Task: estimate the RPBE//rev-vdW-DF2 result for the dissociation of adsorbed SiHCH3 into adsorbed CH3 and SiH on the Si-terminated C54 TiSi2(111) surface.
Answer: activation energy from the adsorbed reactant 1.50 eV